Within RPBE, a Si dangling bond with three Si back-bonds in the near-interface region of Si(001) covered by Al2O3 (0.5 Å into the Si from interface 2, the lower (001) face of Si against Al2O3, total charge 0, reaction: Si-H + H2O → Si-OH + H2) (remark: one path at one site in one model; the reactants have a lower arrangement; not checked against measurements) is found to have a forward activation energy of 1.49 eV and an energy of the final state relative to the initial state of -0.51 eV.

gaseous WF4Cl (name: chlorotetrafluorotungsten) was studied in binary-encounter-Bethe (BEB) theory on G0W0 levels//ωB97X-D3(BJ) (remark: not checked against measurements), where its peak total electron-impact ionisation cross-section equals 11.9 Å² and its electron kinetic energy at the ionisation cross-section peak (E_peak) equals 100 eV.

Ga on Si's site next to interstitial Cu in alpha-quartz SiO2 (P3221) (charge +1, spin 1/2, about C1 symmetry, nucleus: Si with 4 O at 1.59 to 1.64 Å, 2.82 Å from the atom with the most spin) was studied in HSE06, where its spin density integrated over the atom's Voronoi cell equals 0.002 electrons and its d contribution to the site's PAW-sphere spin magnetisation equals 0.001 electrons.

gaseous Co(CF3)(CO)4 (name: tetracarbonyl(trifluoromethyl)cobalt) was studied in ωB97M-V//ωB97X-D3(BJ), where its Co 3d AO contribution to the ionized MO (vertical ionization) equals 70 %, its C 2p AO contribution to the ionized MO (vertical ionization) equals 13 %, its O 2p AO contribution to the ionized MO (vertical ionization) equals 10 %, its C 2s AO contribution to the ionized MO (vertical ionization) equals 5 % and its hole-orbital RMS radius (vertical ionisation) equals 1.3 Å.